HISS+SOC run on Sc2Te2S in C2/c finished: energy of mixing from Sc2S3 and Sc2Te3 in the C2/c structure = 68.79 meV/atom